C40 TaSi2, Si_Ta–Ta_Si double antisite, charge: 0
functional: r2SCAN
energy cost of swapping two nearby atoms: 4.89 eV

SnGe7 (P-43m), Ge and Sn on each other's sites, charge: 0
functional: r2SCAN
energy cost of swapping two nearby atoms: -0.20 eV

calcium indium oxide Ca4In2O (I41/amd, tetragonal), Ca_In–In_Ca double antisite, charge: 0
functional: r2SCAN
energy cost of swapping two nearby atoms: 3.01 eV

Ge3Si13 (P1, triclinic), Ge_Si–Si_Ge double antisite, charge: 0
functional: r2SCAN
energy cost of swapping two nearby atoms: -0.01 eV

calcium zinc oxide CaZn7O8 (P3m1, trigonal), Ca_Zn–Zn_Ca double antisite, charge: 0
functional: r2SCAN
energy cost of swapping two nearby atoms: -0.36 eV

ilmenite-type ZnSnO3 (R-3), Sn and Zn on each other's sites, charge: 0
functional: r2SCAN
energy cost of swapping two nearby atoms: -0.03 eV

yttrium platinum germanide YPtGe2 (Immm, orthorhombic), Ge_Pt–Pt_Ge double antisite, charge: 0
functional: r2SCAN
energy cost of swapping two nearby atoms: 1.59 eV

strontium nickel oxide Sr3Ni2O6 (R-3c, rhombohedral), Ni_Sr–Sr_Ni double antisite, charge: 0
functional: r2SCAN+U
energy cost of swapping two nearby atoms: 3.07 eV